Q: What does HLE16 give for Al2TeO6 in P-31m?
A: The average electron effective mass is 0.36 mₑ.

Task: estimate the hybrid DFT (HSE06) result for CsBrF6 in R-3m, No. 166.
Answer: absorption edge at α = 10 μm⁻¹ 5.258 eV, R(589 nm) 5.464 %, optical constant n at 589 nm 1.610, imaginary part of the refractive index at 589 nm 0.000, optical constant n at 193 nm 1.057 and imaginary part of the refractive index at 193 nm 0.000

Task: estimate the HSE06+D3(BJ) result for C7H3F2N in P21/m, No. 11 (at 1 GPa).
Answer: calculated E_gap 4.3 eV

Q: What does hybrid DFT (HSE06) give for BSiSbN4 in R3, No. 146?
A: The lattice parameter a is 4.838 angstrom, the length of lattice vector c is 15.01 angstrom, the density is 3.547 g/cm^3 and the mean nearest-neighbour (NN) spacing is 1.552 angstrom.

Task: estimate the MS2 result for SnHfO4 in P-4m2, No. 115 (remark: doubtful: it includes the strain energy of another functional's geometry).
Answer: enthalpy of formation -2.6 eV/atom

Q: What does DFT-PBEsol give for ZnBe2Mg2Te5 in R3m, No. 160 (at 1 GPa)?
A: The volume per atom is 22 Å³/atom.

Q: What does vdW-DF give for Au3PSe4 in I-42m, No. 121?
A: The volume per atom is 28 Å³/atom.

Q: What does DFT (LDA) give for ZrB12 in Fm-3m, No. 225 (+1% biaxial strain in the (001) plane)?
A: The DOS near E_F (about ±0.4 eV) is 0.103 states/eV per atom.